First-principles data

| Crystal | Symmetry | Theory | Result |
|---|---|---|---|
| IrLi3H6 | P-31m | HSEsol | calculated direct gap Eg^dir 5.05 eV; calculated Eg (with SOC) 4.42 eV; theoretical density 3.61 g cm⁻³; E_compound − E_competing phases -122 meV per atom |
| TiSr2SiO6 | P212121 | r2SCAN+rVV10 | calculated direct gap Eg^dir 3.86 eV |
| In2GdO4 | R3m | r²SCAN | calculated direct gap Eg^dir 0.80 eV |
| zinc-blende Ge0.5Si0.5 | - | HSE | calculated direct gap Eg^dir 2.62 eV |